Q: What does DFT-r2SCAN give for Mg2ZnSe2Te [Cmc21]?
A: The formation energy is -1.13 eV per atom.

Task: estimate the DFT-PBEsol result for ZrTaV2O6 [R3].
Answer: formation energy -2.56 eV per atom

Q: What does PET-OMat-S (machine-learned potential) give for rhombohedral CoNi3Ag4 intermetallic [No. 160]?
A: The formation energy is 0.28 eV per atom.

Q: What does DFT-PBEsol give for orthorhombic tungsten titanium selenide WTiSe4 [No. 65]?
A: The formation energy is -0.54 eV per atom.

Task: estimate the DFT-r2SCAN result for rhombohedral calcium selenide Ca4Se3 [No. 166].
Answer: formation energy -1.95 eV per atom

Q: What does PET-MAD-S 1.6 (machine-learned potential) give for hexagonal ordered Mg0.5Hg0.5Se [No. 187]?
A: The formation energy is -0.75 eV per atom.

Task: estimate the DFT-r2SCAN result for cubic strontium molybdenum sulfide SrMoS3 [No. 221].
Answer: formation energy -1.17 eV per atom

Task: estimate the DFT-r2SCAN result for SrC4O4 [I41/amd].
Answer: formation energy -1.30 eV per atom

Task: estimate the rVV10 result for triclinic C6H8In2O4 [No. 2].
Answer: formation energy -0.53 eV per atom

Task: estimate the rev-vdW-DF2 result for rhombohedral CaSbTe3 [No. 148].
Answer: formation energy -0.54 eV per atom

Task: estimate the DFT-r2SCAN result for tetragonal strontium cadmium oxide SrCdO2 [No. 123].
Answer: formation energy -2.09 eV per atom

Q: What does SevenNet-l3i5 (machine-learned potential) give for Au2Ag2Ga [Cmcm]?
A: The formation energy is -0.07 eV per atom.

Q: What does optB88-vdW give for rhombohedral BaSrPCl [No. 160]?
A: The formation energy is -2.01 eV per atom.

Q: What does PET-OMat-S (machine-learned potential) give for CuPt3Au3In3 [P3m1]?
A: The formation energy is -0.20 eV per atom.

Q: What does RPA@r2SCAN give for ZrAl2N [Cmmm] (remark: doubtful: it includes the strain energy of another functional's geometry)?
A: The formation energy is -0.63 eV per atom.

Q: What does DFT (LDA) give for ZrAl5C4 [P3m1]?
A: The formation energy is 0.07 eV per atom.

Task: estimate the r2SCAN+rVV10 result for monoclinic silver indium nickel fluoride Ag2InNiF8 [No. 10] (remark: doubtful: it includes the strain energy of another functional's geometry).
Answer: formation energy -2.01 eV per atom

Q: What does DFT-r2SCAN give for tetragonal lanthanum molybdenum oxide LaMoO4 [No. 88]?
A: The formation energy is -2.93 eV per atom.

Task: estimate the mBEEF result for rhombohedral ordered In0.625Al0.375P0.5Sb0.5 [No. 160] (remark: doubtful: it includes the strain energy of another functional's geometry).
Answer: formation energy -0.27 eV per atom

Task: estimate the PET-OMat-S (machine-learned potential) result for cubic Ru3Ga intermetallic [No. 225].
Answer: formation energy 0.14 eV per atom

Q: What does DFT-PBEsol give for SrY4S5 [R-3m]?
A: The formation energy is -2.14 eV per atom.

Task: estimate the OFR2 result for cubic Ti2MoRh intermetallic [No. 225].
Answer: formation energy -0.52 eV per atom

Task: estimate the PET-OMat-S (machine-learned potential) result for trigonal ordered NaTaSe1.5S0.5 [No. 156].
Answer: formation energy -0.99 eV per atom

Task: estimate the MACE-MPA-0 (machine-learned potential) result for orthorhombic zirconium magnesium nitride Zr2MgN [No. 63].
Answer: formation energy -0.87 eV per atom

Task: estimate the r2SCAN+rVV10 result for monoclinic VNi5 intermetallic [No. 12] (remark: doubtful: it includes the strain energy of another functional's geometry).
Answer: formation energy -0.13 eV per atom

Task: estimate the DFT-PBEsol result for monoclinic yttrium zinc manganese oxide Y2ZnMnO6 [No. 12] (ferromagnetic order).
Answer: formation energy -2.66 eV per atom

Q: What does DFT-r2SCAN give for tetragonal MnPt7 intermetallic [No. 139]?
A: The formation energy is -0.28 eV per atom.

Q: What does PET-OMat-S (machine-learned potential) give for monoclinic Rh2Co2PtAl5 intermetallic [No. 12]?
A: The formation energy is -0.84 eV per atom.

Q: What does DFT (LDA) give for TaPtS2Te2 [P2/m] (remark: doubtful: it relaxed to a cell whose proportions differ from the given one's by over 8%)?
A: The formation energy is -0.56 eV per atom.

Q: What does DFT-r2SCAN give for Ge2Sn4Se5Te [P3m1]?
A: The formation energy is -0.30 eV per atom.

Task: estimate the RPA@r2SCAN result for tetragonal potassium gallium hydride K2GaH5 [No. 123].
Answer: formation energy -0.14 eV per atom

Q: What does PET-OMat-S (machine-learned potential) give for Zn4SeSTe2 [Ama2]?
A: The formation energy is -0.59 eV per atom.